Computed values

Sr6AgIn (I4/mmm), -1.5% uniaxial strain along [110] | MACE-MPA-0 (machine-learned potential) | energy relative to the unstrained cell: 0.854 meV/atom | uniaxial stress, positive in tension: -0.428 GPa
FeN3O3Br (P63mc) | PET-MAD-S 1.6+D3(BJ) (machine-learned potential) | volume: 17.2 Å³/atom
NbRu$_{3}$ (I4/mmm) | WC (remark: doubtful: it includes the strain energy of another functional's geometry) | formation energy: -0.07 eV/atom
spinel nickel germanate, +3% uniaxial deformation along [110] | hybrid DFT (HSE06) | largest spin moment on one atom: 1.715 μB | energy relative to the unstrained cell: 6.600 meV/atom | uniaxial stress, positive in tension: 7.125 GPa [lab value: unstrained Ni2GeO4 (spinel, Fd-3m): ordered moment 2.2 μB (for Ni, neutron diffraction)]